crystal, theory, remark, thermochemical onset at 0 K [eV]
the gas-phase dissociative electron attachment e⁻ + SeCl(SH) → Se(SH) + Cl⁻, r2SCAN-D4//ωB97X-D3(BJ), not checked against measurements, -1.17